Task: estimate the r2SCAN result for the (100) surface of BiZn6InSn4O6 (space group Pm) (remark: on the ZnO side of (100), with the saddle 0.88 eV below the gas).
Answer: E_a(H2O(g) dissociative adsorption, r2SCAN) 0.00 eV

Task: estimate the r2SCAN+rVV10 result for NaPb2BiS4 (space group P2/m).
Answer: formation energy per atom -0.75 eV atom⁻¹

Q: What does HSE06 give for CdZn(NH2)F3 (space group Cmc21, orthorhombic)?
A: The calculated bandgap energy is 4.09 eV.

Task: estimate the r2SCAN+rVV10 result for SnSi2O6 (space group P-1, triclinic).
Answer: average volume per atom 12.6 A^3/atom

Task: estimate the HSE06 result for Cs3Ga3Te2S4 (space group C2/c).
Answer: calculated bandgap energy 2.84 eV

Task: estimate the r2SCAN result for RbKHf4Sb4ON (space group P2/m, monoclinic).
Answer: surface energy of the most stable facet and termination 0.21 J m⁻² and WF of the most easily formed facet in its most stable termination 1.97 eV

Task: estimate the r2SCAN+rVV10 result for AgCuAl2O4 (space group R-3m).
Answer: average volume per atom 10.4 A^3/atom

Task: estimate the r2SCAN+rVV10 result for Cs2S8O25 (space group P-1, triclinic).
Answer: average surface energy of the equilibrium crystal shape 0.14 J m⁻², surface area fraction of the dominant form on the equilibrium crystal shape 27 %, particle flatness (Wulff model) 1.14, elongation of the equilibrium crystal habit 1.35, Wadell sphericity of the Wulff polyhedron 0.85 and formation energy of a 5 nm nanoparticle -1.369 eV atom⁻¹

Q: What does r2SCAN give for Cs3W2Si2N8 (space group Pmm2, orthorhombic)?
A: The calculated bandgap energy is 1.18 eV.

Q: What does r2SCAN+rVV10 give for RuTeS (space group Pbca, orthorhombic)?
A: The crystallographic density D_x is 7.73 g/cm³, the energy above the convex hull of competing phases is 63 meV per atom and the crystal binding energy relative to isolated atoms is 4.60 eV atom⁻¹.

Q: What does r2SCAN+U+rVV10 give for copper pyrovanadate(001) surface (space group C2, monoclinic)?
A: The surface energy is 0.23 J m⁻².

Q: What does r2SCAN+D4 give for As2Te3 (space group P21/c)?
A: The calculated E_g^dir is 1.04 eV.
In the lab, it shows a band gap of 1.0 eV.